Calculated properties

Task: estimate the r²SCAN+rVV10 on r²SCAN geometries result for an extra Ru atom in borosilicate glass with four B to 15 Si (charge 0, mean over cells) (remark: not checked against measurements; the glass is a bond-switching model).
Answer: ΔE‡ for 10 Å migration from the lowest-energy site 1.15 eV

Q: What does HSE06 give for a vacancy of In in bixbyite In2O3 [Ia-3] (charge +1, spin 1, on the In site with 6 O at a mean 2.19 Å, about C1 symmetry, nucleus: In with 5 O at 2.10 to 2.19 Å, 4.58 Å from the atom with the most spin, mean of 2 alike) (remark: a lower, rearranged state exists; the state is in doubt; the isotropic part lacks core polarization)?
A: The principal ¹¹⁵In hyperfine coupling constant of smallest magnitude is -13.9 MHz, the ¹¹⁵In A-tensor principal component (middle in magnitude) is -14.7 MHz and the ¹¹⁵In hyperfine A-tensor eigenvalue with the largest absolute value is -15.3 MHz.